Simulation summary

| crystal | method | remark | result |
|---|---|---|---|
| amorphous Ge20P12In8Se60 | r²SCAN | a learned potential made the glass | static dielectric constant 10.633 |
| a-Si₀.₆Al₀.₃₄Y₀.₀₆O₁.₀₃₅N₀.₅₁ | r²SCAN | a learned potential made the glass | energy of formation per atom -2.341 eV per atom |
| amorphous 48.2HfO₂·31.4SiO₂·15.7ZrO₂·4.7Y₂O₃ | r2SCAN+rVV10 | a learned potential made the glass | density 6.284 g/cc; elastic modulus (E) 106.315 GPa; avg. CN of cations 5.629; average distance between bonded atoms 2.031 angstrom; ΔE_form -3.480 eV per atom |
| a-Si₂₁Se₇₉ | r2SCAN+rVV10 | a learned potential made the glass; this method failed its lab check; its conductivities tend to be low | κ_AF(600 K) 0.140 W m-1 K-1 |
| a-Ge₁₄Si₂₀Sb₁₀Se₁₀.₁S₄₅.₉ | r2SCAN+D3 | a learned potential made the glass | calculated band gap excluding tail states 1.964 eV |
| a-In₂₀Ga₈Se₆S₆₆ | r2SCAN+rVV10 | a learned potential made the glass; this method failed its lab check; its conductivities tend to be low | κ_AF(100 K) 0.163 W m-1 K-1; κ_AF(150 K) 0.182 W m-1 K-1; κ_AF(200 K) 0.191 W m-1 K-1; κ_AF(250 K) 0.196 W m-1 K-1; κ_AF(400 K) 0.202 W m-1 K-1; κ_AF(500 K) 0.203 W m-1 K-1 |
| amorphous 39.3La₂O₃·51.9TiO₂·8.9Y₂O₃ | r2SCAN+rVV10 | a learned potential made the glass; this method failed its lab check; its conductivities tend to be low | thermal conductivity at 300 K from Allen-Feldman theory 0.773 W m-1 K-1; thermal diffusivity at 300 K 0.344 mm²/s |
| amorphous 56B₂O₃·16.4Al₂O₃·17.2SiO₂·10.3MgO | r2SCAN+rVV10 | a learned potential made the glass | harmonic vibrational heat capacity per unit mass at 500 K 1.14 J/(g K); harmonic vibrational heat capacity per unit mass at 600 K 1.23 J/(g K) |